DFT (r2SCAN) run on amorphous InGaZnO4, Ga atom (bonded to 4 O; 3.72 Å from the defect) at an O vacancy holding two H (charge +2; as one H on metal and a hydroxyl; the missing O was bonded to 2 In and 1 Ga; nearest metals Ga at 1.8 Å, In at 2.1 Å, In at 3.0 Å, Ga at 3.7 Å and Ga at 3.7 Å) (remark: such values missed their lab check; a learned potential made the glass) finished: ⁷¹Ga C_Q = -14.2 MHz, EFG asymmetry parameter η = 0.74